Computed values

Compound  Symmetry  Case  Method  Remark  Result
BaO6BrCl  Cc  +0.8% biaxial strain in the (010) plane  MACE-MPA-0+D3(BJ) (machine-learned potential)  -  strain-induced change in total energy 0.370 meV atom⁻¹; mean in-plane stress σ∥ (positive = tensile) 0.411 GPa
tetragonal BaNi₂PAs  P4mm  -0.8% axial strain in the [110] direction  MACE-MPA-0 (machine-learned potential)  -  strain-induced change in total energy 0.327 meV atom⁻¹; σ_uniaxial (tensile > 0) -0.677 GPa
β-quartz silicon(IV) oxide  -  (11-20) biaxial strain, ε = +2%  Vashishta (force field)  -  strain-induced change in total energy 3.086 meV atom⁻¹; mean in-plane stress σ∥ (positive = tensile) 1.778 GPa
orthorhombic Fe₃Co₃Pt₂  Pmmm  uniaxial strain ∥ [100]: +2.25%, transverse dimensions constant  GGA-PBEsol  doubtful  strain-induced change in total energy 4.726 meV atom⁻¹; σ_uniaxial (tensile > 0) 6.622 GPa
trigonal TaSi₅C₆  P3m1  (0001) biaxial strain, ε = +1%  PET-OMat-S (machine-learned potential)  -  strain-induced change in total energy 3.427 meV atom⁻¹; mean in-plane stress σ∥ (positive = tensile) 4.816 GPa
Co2PdFe  P21/m  -1.5% biaxial strain in the (001) plane  MACE-MPA-0 (machine-learned potential)  -  strain-induced change in total energy 1.105 meV atom⁻¹; mean in-plane stress σ∥ (positive = tensile) -1.103 GPa
monoclinic HfSi₃O₈  P2  (001) biaxial strain, ε = +1.5%  PET-OMat-S (machine-learned potential)  -  strain-induced change in total energy 6.001 meV atom⁻¹; mean in-plane stress σ∥ (positive = tensile) 7.031 GPa
trigonal Al₂AsP  P3m1  (10-10) in-plane biaxial strain of +3%, no out-of-plane cell relaxation  PBE+D3  -  strain-induced change in total energy 21.78 meV atom⁻¹; mean in-plane stress σ∥ (positive = tensile) 4.996 GPa
tetragonal Sr₂TiRuO₆  P4/mmm  (100) biaxial strain, ε = +1.2%  PET-OMat-S (machine-learned potential)  -  strain-induced change in total energy 3.323 meV atom⁻¹; mean in-plane stress σ∥ (positive = tensile) 3.530 GPa
trigonal Mg₄As₂O₉  P-3c1  (0001) biaxial strain, ε = -3.6%  GGA-PBE  -  strain-induced change in total energy 32.22 meV atom⁻¹; mean in-plane stress σ∥ (positive = tensile) -14.84 GPa
SrAl6ZrO12  C2  -1% biaxial strain in the (100) plane  rigid-ion Morse (force field)  -  strain-induced change in total energy 1.160 meV atom⁻¹; mean in-plane stress σ∥ (positive = tensile) -1.655 GPa
hexagonal In₂GaAlO₆  P-6m2  (0001) in-plane biaxial strain of +1%, no out-of-plane cell relaxation  MACE-MPA-0 (machine-learned potential)  -  strain-induced change in total energy 2.758 meV atom⁻¹; mean in-plane stress σ∥ (positive = tensile) 3.716 GPa
monoclinic hafnium titanate (HfTiO₄)  Pc  (001) biaxial strain, ε = -0.5%  PET-OMat-S (machine-learned potential)  -  strain-induced change in total energy 0.518 meV atom⁻¹; mean in-plane stress σ∥ (positive = tensile) -1.548 GPa
InBAs2  P-4m2  +1.5% biaxial strain in the (001) plane  PET-OMAD-S (machine-learned potential)  -  strain-induced change in total energy 2.150 meV atom⁻¹; mean in-plane stress σ∥ (positive = tensile) 1.361 GPa
tetragonal BaCaTi₂O₆  I-42m  (100) biaxial strain, ε = +2.4%  PET-MAD-S 1.6 (machine-learned potential)  -  strain-induced change in total energy 15.23 meV atom⁻¹; mean in-plane stress σ∥ (positive = tensile) 8.097 GPa
tetragonal Ba₃ZrTi₂O₉  P4mm  (001) in-plane biaxial strain of +2%, no out-of-plane cell relaxation  SCAN  -  strain-induced change in total energy 12.84 meV atom⁻¹; mean in-plane stress σ∥ (positive = tensile) 7.582 GPa
orthorhombic Cu₂WS₂Se₂  Fmm2  uniaxial strain ∥ [010]: +1.6%, transverse dimensions constant  PBE+D3(BJ)  -  strain-induced change in total energy 1.242 meV atom⁻¹; σ_uniaxial (tensile > 0) 1.266 GPa
cubic TaMo  Pm-3m  +3.6% shear deformation between [001] and [110]  GGA-PBEsol  doubtful  strain-induced change in total energy 3.027 meV atom⁻¹
orthorhombic BaSr₂Ti₃O₉  Cmmm  (001) biaxial strain, ε = -1%  rigid-ion Morse (force field)  -  strain-induced change in total energy 1.894 meV atom⁻¹; mean in-plane stress σ∥ (positive = tensile) -2.513 GPa
tetragonal Pb₅STe₄  I4/mmm  (001) in-plane biaxial strain of +2%, no out-of-plane cell relaxation  AM05  -  strain-induced change in total energy 9.545 meV atom⁻¹; mean in-plane stress σ∥ (positive = tensile) 2.177 GPa
trigonal HfSnSe₄  P-3m1  (0001) biaxial strain, ε = -0.8%  MACE-MPA-0+D3(BJ) (machine-learned potential)  -  strain-induced change in total energy 1.267 meV atom⁻¹; mean in-plane stress σ∥ (positive = tensile) -1.030 GPa
orthorhombic Zr₄Cu₄HgGe  Cmmm  (010) biaxial strain, ε = +1%  SevenNet-0 (machine-learned potential)  -  strain-induced change in total energy 1.564 meV atom⁻¹; mean in-plane stress σ∥ (positive = tensile) 1.427 GPa
trigonal ScTaP₂  P-3m1  (0001) in-plane biaxial strain of +3%, no out-of-plane cell relaxation  PET-MAD-S 1.6 (machine-learned potential)  -  strain-induced change in total energy 28.23 meV atom⁻¹; mean in-plane stress σ∥ (positive = tensile) 8.302 GPa
monoclinic In₂Ga₃P₃As₂  Cm  (100) biaxial strain, ε = -1.5%  GGA-PBE  -  strain-induced change in total energy 4.693 meV atom⁻¹; mean in-plane stress σ∥ (positive = tensile) -2.038 GPa
ZnSiO3  Ibam  +2.4% uniaxial strain along [001], other dimensions held  GGA-PBE  doubtful  strain-induced change in total energy 7.010 meV atom⁻¹
monoclinic Sc₃Y₂Al₃N₈  Cm  (010) biaxial strain, ε = -1.6%  PET-OMat-S+D3(BJ) (machine-learned potential)  -  strain-induced change in total energy 6.292 meV atom⁻¹; mean in-plane stress σ∥ (positive = tensile) -5.917 GPa
orthorhombic KNaBi₂Hf₄O₁₂  Pmm2  (100) biaxial strain, ε = -1%  GGA-PBEsol  doubtful  strain-induced change in total energy 2.533 meV atom⁻¹
SnGe3  R3m  -2% uniaxial strain along [0001]  GFN1-xTB (tight binding)  -  strain-induced change in total energy 2.969 meV atom⁻¹; σ_uniaxial (tensile > 0) -1.785 GPa
tetragonal BST 50/50 (BaSrTi₂O₆)  I4mm  (001) in-plane biaxial strain of +2.4%, no out-of-plane cell relaxation  rigid-ion Morse (force field)  doubtful  strain-induced change in total energy 15.13 meV atom⁻¹; mean in-plane stress σ∥ (positive = tensile) 7.592 GPa
cubic lanthanum aluminium oxide  -  (001) in-plane biaxial strain of +2%, no out-of-plane cell relaxation  revPBE+D3(BJ)  -  strain-induced change in total energy 11.99 meV atom⁻¹; mean in-plane stress σ∥ (positive = tensile) 8.451 GPa
rhombohedral CdZnTeSe  R3m  +1.2% shear deformation between [1-100] and [0001]  PBE+D3(BJ)  doubtful: it includes the strain energy of another functional's geometry  strain-induced change in total energy 0.184 meV atom⁻¹
monoclinic In₃GaAl₂N₆  Cm  -3% axial strain in the [100] direction  PET-OMat-S (machine-learned potential)  -  strain-induced change in total energy 7.782 meV atom⁻¹; σ_uniaxial (tensile > 0) -6.052 GPa